First-principles data

Compound  Space group  Method  Second-order elastic constant C11 [GPa]  Second-order elastic constant C12 [GPa]  Second-order elastic constant C13 [GPa]  Second-order elastic constant C33 [GPa]  Second-order elastic constant C44 [GPa]  Second-order elastic constant C66 [GPa]
LuAg4  I4/m, no. 87  r2SCAN  128  75.6  89.4  119  57.0  41.8